Simulation summary

We ran r²SCAN on niobium (space group Im-3m) (fully relaxed (001)[100] shear deformation) (remark: the structure may change to another form before the highest stress) and found that its change in volume when sheared to 17.5% strain is 0.7 %, its change in volume when sheared to 21% strain is 1.1 %, its change in volume when sheared to 24.5% strain is 1.6 %, its change in volume when sheared to 28% strain is 2.2 % and its change in volume when sheared to 29.8% strain is 2.5 %. When aluminum (space group Fm-3m) (uniaxial tension along [100] superimposed on a constant hydrostatic pressure of 8 GPa, other stress components relaxed, stress and strain relative to the hydrostatic state) is calculated with r²SCAN (remark: past the first instability in r2SCAN), the volumetric strain at a tensile strain of 32.5% is 19.8 %, the volumetric strain at a tensile strain of 35% is 21.6 %, the volumetric strain at a tensile strain of 37.5% is 23.4 %, the volumetric strain at a tensile strain of 40% is 25.3 % and the volumetric strain at a tensile strain of 42.5% is 27.1 %. We ran r²SCAN on tungsten (space group Im-3m) ((112)[-1-11] shear at a constant hydrostatic pressure of 8 GPa, other stress components relaxed, stress and strain relative to the hydrostatic state) and found that its change in volume when sheared to 1.4% strain is 0.0 %, its change in volume when sheared to 3.5% strain is 0.0 %, its change in volume when sheared to 7% strain is 0.2 %, its change in volume when sheared to 10.5% strain is 0.4 %, its change in volume when sheared to 14% strain is 0.7 % and its change in volume when sheared to 17.5% strain is 1.0 %. When an ordered alloy formed by replacing 1 out of every 6 Al atoms with Y in aluminum nitride (space group P6_3mc) (B4 parent lattice, cell formula Al5YN6, cell symmetry P31m, total charge 0, tensile axis [0001], uniaxial stress conditions) is calculated with r²SCAN, the volumetric strain at a tensile strain of 1% is 0.5 %, the volumetric strain at a tensile strain of 2.5% is 1.4 %, the volumetric strain at a tensile strain of 5% is 2.9 %, the volumetric strain at a tensile strain of 7.5% is 4.5 %, the volumetric strain at a tensile strain of 10% is 6.2 % and the volumetric strain at a tensile strain of 12.5% is 8.0 %. When tantalum (space group Im-3m) (fully relaxed (001)[100] shear deformation) is calculated with r²SCAN, the change in volume when sheared to 1.4% strain is 0.0 %, the change in volume when sheared to 3.5% strain is 0.0 %, the change in volume when sheared to 7% strain is 0.1 %, the change in volume when sheared to 10.5% strain is 0.3 %, the change in volume when sheared to 14% strain is 0.6 % and the change in volume when sheared to 17.5% strain is 1.0 %. When silicon (space group Fd-3m) (stretched along [211], otherwise unconstrained) is calculated with r²SCAN, the volumetric strain at a tensile strain of 1% is 0.6 %, the volumetric strain at a tensile strain of 2.5% is 1.5 %, the volumetric strain at a tensile strain of 5% is 3.0 %, the volumetric strain at a tensile strain of 7.5% is 4.7 %, the volumetric strain at a tensile strain of 10% is 6.3 % and the volumetric strain at a tensile strain of 12.5% is 8.1 %. We ran r²SCAN on an ordered alloy formed by replacing 1 out of every 8 Ge atoms with Sn in germanium (space group Fd-3m) (Ge7Sn (P-43m), uncharged cell, stretched in the [111] direction with all other strains free to relax) and found that its volumetric strain at a tensile strain of 1% is 0.7 %, its volumetric strain at a tensile strain of 2.5% is 1.8 %, its volumetric strain at a tensile strain of 5% is 3.5 %, its volumetric strain at a tensile strain of 7.5% is 5.6 %, its volumetric strain at a tensile strain of 10% is 7.7 % and its volumetric strain at a tensile strain of 12.5% is 9.7 %. When an ordered alloy formed by replacing 1 out of every 4 Ga atoms with Al in gallium arsenide (space group F-43m) (charge-neutral Ga3AlAs4 cell with P-43m symmetry, sheared on the (111) plane in the [11-2] direction, remaining stresses relaxed to zero) is calculated with r²SCAN, the change in volume when sheared to 1.4% strain is 0.0 %, the change in volume when sheared to 3.5% strain is 0.0 %, the change in volume when sheared to 7% strain is -0.1 %, the change in volume when sheared to 10.5% strain is -0.2 %, the change in volume when sheared to 14% strain is -0.4 % and the change in volume when sheared to 17.5% strain is -0.7 %. We ran r²SCAN on Mo (space group Im-3m) (under a constant hydrostatic pressure of 4 GPa, in tension along [100], other stresses relaxed, stress and strain counted from the hydrostatic state) and found that its volumetric strain at a tensile strain of 15% is 5.4 %. When cobalt disilicide (space group Fm-3m) (fluorite structure, uniaxial compression along [111], other stress components relaxed) is calculated with r²SCAN, the relative volume change at 0.8% compressive strain is -0.3 %, the relative volume change at 2% compressive strain is -0.9 %, the relative volume change at 4% compressive strain is -1.8 % and the relative volume change at 6% compressive strain is -2.8 %. When ruthenium (space group P6_3/mmc) (under [2-1-10] uniaxial compressive stress) is calculated with r²SCAN, the relative volume change at 0.8% compressive strain is -0.4 %, the relative volume change at 2% compressive strain is -1.1 %, the relative volume change at 4% compressive strain is -2.2 %, the relative volume change at 6% compressive strain is -3.2 %, the relative volume change at 8% compressive strain is -4.2 % and the relative volume change at 10% compressive strain is -5.1 %. We ran r²SCAN on titanium nitride (space group Fm-3m) (fully relaxed (110)[001] shear deformation) and found that its change in volume when sheared to 21% strain is 0.1 %, its change in volume when sheared to 24.5% strain is 0.2 % and its change in volume when sheared to 28% strain is 0.4 %.